crystal & system & functional & d(Mo–C) of the reacting pair at the TS [Å] & d(C–Ti) of the reacting pair at the TS [Å] \\
\hline
pristine (100) surface of TiN & reaction Mo(CO)6 → Mo(CO)5* + CO* at a full inhibitor layer of pyridine (bound by pyridine → C5H4N* + ½ H2; 4.5 per nm²), less one molecule per cell,, simulation cell cross-section 1.78 nm² & r2SCAN+rVV10 & 3.02 & 4.02 \\